Calculated properties

| formula | space group | system | functional | calculated energy band gap [eV] |
|---|---|---|---|---|
| WRe2S5Te | P3m1 | on the lattice of WTa2S5Te | HSE06+D3(BJ) | 0.0 |
| CaAu2GeS4 | I222 | on the lattice of CaAg2GeS4 | HSE06 | 0.8 |